Computed values

RbMgSb [P4/nmm] was studied in PBEsol, where its lowest optical phonon at the zone centre (negative if imaginary) equals 62.31 cm⁻¹.
Within PBEsol, SrNi2Ga2 [I4/mmm] is found to have a lowest optical phonon at the zone centre (negative if imaginary) of 72.37 cm⁻¹.
Sc3RuCo2Sn3 [P-62m] was studied in PET-OMat-S (machine-learned potential), where its lowest optical phonon at the zone centre (negative if imaginary) equals 72.57 cm⁻¹.
Ca2BiAs [P4/mmm] was studied in PET-OMat-S (machine-learned potential), where its lowest optical phonon at the zone centre (negative if imaginary) equals 43.51 cm⁻¹.
Within PBEsol, Zr2GaC MAX phase is found to have a lowest optical phonon at the zone centre (negative if imaginary) of 67.21 cm⁻¹.
Within PET-MAD-S 1.6+D3(BJ) (machine-learned potential), Cd3Zn2S2Te3 [R3m] is found to have a lowest optical phonon at the zone centre (negative if imaginary) of 15.35 cm⁻¹.
Within Stillinger-Weber (force field), CdHg4S2Se3 [I-4m2] is found to have a lowest optical phonon at the zone centre (negative if imaginary) of 40.04 cm⁻¹.
SrV2O6 [C2/c] was studied in PET-OMat-S (machine-learned potential), where its lowest optical phonon at the zone centre (negative if imaginary) equals 26.89 cm⁻¹.